DFT results

amorphous InGaZnO4 with a low mass density of 5.53 g cm⁻³, O atom (bonded to 1 In, 2 Ga and 1 Zn at 1.90 to 2.17 Å) (the higher in coupling of 2 such), pristine, quenched model 5 by r2SCAN (remark: such values missed their lab check; a learned potential made the glass) -> NQCC C_Q for ¹⁷O 2.40 MHz, EFG asymmetry parameter η 0.34